| Compound | Space group | Case | Functional | Remark | Highest zone-center phonon [cm-1] |
|---|---|---|---|---|---|
| Co2PdNi | Cmmm, orthorhombic | - | EAM (force field) | without LO-TO splitting | 292 |
| In8N5As3 | Pm, monoclinic | - | PET-OMat-S (machine-learned potential) | without LO-TO splitting | 488 |
| ilmenite-type ZnSnO3 | R-3, rhombohedral | +1% biaxial strain in the (0001) plane | rigid-ion Morse (force field) | without LO-TO splitting | 745 |
| SnZnO2 | P4mm, tetragonal | - | PBE+D3(BJ) | without LO-TO splitting | 515 |
| HfZrO4 | P-4m2, tetragonal | +4.5% shear strain between [001] and [110] | GGA-PBE | without LO-TO splitting | 639 |
| W2MoSi6 | C222, orthorhombic | +0.75% biaxial strain in the (001) plane | MACE-MPA-0 (machine-learned potential) | without LO-TO splitting | 431 |
| CdZnAsI | R3m, rhombohedral | -1% biaxial strain in the (0001) plane | GGA-PBEsol | without LO-TO splitting | 253 |
| B1 TiC | - | at 12 GPa | MEAM (force field) | without LO-TO splitting | 683 |